Crystal  Case  Functional  Remark  Principal ⁷⁵As hyperfine value (smallest in size) [MHz]  Principal ⁷⁵As hyperfine value (middle in size) [MHz]  Principal ⁷⁵As hyperfine value (largest in size) [MHz]
gallium arsenide  Ga-site W, charge 0, spin 1/2, about D2d symmetry, nucleus: As with 4 Ga at 2.45 to 2.46 Å, 6.17 Å from the atom with the most spin, mean of 4 alike  DFT-HSE06  the ground state is unsure; the isotropic part lacks core polarization; in a test radical the isotropic part was over 25% off the all-electron value  7.01  7.30  11.0